Hg2Cd2ZnTe5 (C2), temperature: 900, bands: hse06, carriers: holes, doping: 19 by AMSET without the carriers' screening of phonons (r²SCAN's bands fitted to HSE06's, with spin-orbit coupling) → Seebeck coefficient with 10¹⁹ holes per cm³ at 900 K by AMSET 407 μV/K, peak power factor with holes at 900 K by AMSET 14.3 μW/(cm K²), peak power factor with holes at 900 K by AMSET along the best axis 14.8 μW/(cm K²), ratio of the best axis's peak power factor with holes at 900 K by AMSET to the worst axis's at that doping 1.1, peak figure of merit with holes at 900 K for an assumed lattice 0.80
Ba11(CN2)2N6 (Pnn2), temperature: 900, bands: hse06, carriers: holes, doping: 19 by AMSET without the carriers' screening of phonons (r²SCAN's bands fitted to HSE06's, with spin-orbit coupling) → Seebeck coefficient with 10¹⁹ holes per cm³ at 900 K by AMSET 542 μV/K, peak power factor with holes at 900 K by AMSET 1.3 μW/(cm K²), peak power factor with holes at 900 K by AMSET along the best axis 3.8 μW/(cm K²), ratio of the best axis's peak power factor with holes at 900 K by AMSET to the worst axis's at that doping 65.7, peak figure of merit with holes at 900 K for an assumed lattice 0.11
Mg2CdSe3 (Cmc21), temperature: 900, bands: hse06, carriers: holes, doping: 19 by AMSET without the carriers' screening of phonons (r²SCAN's bands fitted to HSE06's, with spin-orbit coupling) → Seebeck coefficient with 10¹⁹ holes per cm³ at 900 K by AMSET 512 μV/K, peak power factor with holes at 900 K by AMSET 5.4 μW/(cm K²), peak power factor with holes at 900 K by AMSET along the best axis 6.6 μW/(cm K²), ratio of the best axis's peak power factor with holes at 900 K by AMSET to the worst axis's at that doping 1.5, peak figure of merit with holes at 900 K for an assumed lattice 0.40